- orthorhombic CsMnTlO₃ in Cmcm, #63: PBE+U volume per atom 20.4 A^3/atom
- orthorhombic LiLaVAs₂ in Pmmm, #47, under biaxial strain of +3.6% in the (100) plane, other dimensions fixed: DFT (LDA) near-Fermi-level density of states (DOS, window half-width ≈ 0.2 eV) 0.731 states/eV per atom, spin polarization around the Fermi energy 28.68 %, max. atomic spin moment m_s 1.675 μB
- hexagonal Sc₃Al in P6₃/mmc, #194: DFT (r2SCAN) lattice constant a 6.313 angstrom, length of lattice vector c 5.042 angstrom, volumetric mass density 3.089 g/cm3, nearest-neighbor distance averaged over all atoms 3.062 angstrom
- orthorhombic ZrNbCrN₃ in Imm2, #44: optB88-vdW (remark: doubtful: it includes the strain energy of another functional's geometry) formation energy from the elements -1.41 eV/atom
- rhombohedral ordered InP₀.₅As₀.₅ in R3m, #160, under biaxial strain of +2.4% in the (0001) plane, other dimensions fixed: DFT-PBE nearest-neighbor distance averaged over all atoms 2.643 angstrom, shortest In–X distance (X in the first shell) 2.607 angstrom, distance from indium to the furthest atom in its first coordination sphere 2.700 angstrom
- tetragonal Pb₂ZrSnO₆ in P4/mmm, #123: HSE06@PBE calculated bandgap energy 3.57 eV
- trigonal W₂Mo₂SSe₇ in P3m1, #156, (0001) in-plane biaxial strain of -1.6%: optB88-vdW conduction-band effective mass 0.59 mₑ
- rhombohedral SrSc₂TiO₆ in R32, #155: PET-OMat-S (machine-learned potential) volume per atom 13.0 A^3/atom
- orthorhombic WNbO₄ in Cmmm, #65: DFT-PBE formation energy from the elements -2.18 eV/atom
- 8H-SiC in P63mc, -4.5% uniaxial strain along [0001], other dimensions held: r2SCAN+D3(BJ) conduction-band effective mass 0.38 mₑ; vs measured: unstrained SiC (phase not stated): electron mass = 0.6 m_e (mean value)
- tetragonal BaSnPb₂O₆ in P4/mmm, #123: DFT-PBEsol volume per atom 15.4 A^3/atom
- hexagonal InAlO₃ in P6₃/mmc, #194: DFT (r2SCAN) hole effective mass (harmonic mean over directions) 1.485 mₑ
- tetragonal NaLaHf₂O₆ in I4̄2m, #121: DFT-PBE hole effective mass (harmonic mean over directions) 1.237 mₑ
- hexagonal NbW₂CN₂ in P6̄m2, #187: DFT-PBEsol formation energy from the elements -0.71 eV/atom
- monoclinic Sn₂GeSiO₈ in C2, #5, +1.5% uniaxial strain parallel to [100]: HSE06@PBE calculated bandgap energy 4.44 eV
- BiSb₃Te₆, 2D slab, biaxially strained in plane by +1.5%: DFT-PBEsol (remark: doubtful) hole effective mass (harmonic mean over directions) 0.554 mₑ